crystal; system; functional; remark; segregation energy from the film's middle (negative if favorable) [eV per Nd]
a free-standing (001) film of 6 cation layers cut from monoclinic (P21/c) Hf0.5Zr0.5O2; Hf and Zr in alternate planes, 2×1 cell, bare, doped with 2 Nd for Hf and 1 O vacancy per 53 Å² cell, dopants in the outermost cation layer at the face with the lower vacuum level before doping; LDA on r2SCAN+rVV10 geometries; "the same calculation in r2SCAN+rVV10 missed its lab check; includes a lasting rearrangement of the host"; -0.999
freestanding ZrO2 membrane with (-111) faces and 6 cation layers, derived from the monoclinic P21/c polymorph; bare, doped with 2 Nd for Zr and 1 O vacancy per 44 Å² cell, dopants in the second cation layer; r2SCAN on r2SCAN+rVV10 geometries; "the same calculation in r2SCAN+rVV10 missed its lab check; includes a move of the O vacancy to the surface"; -0.416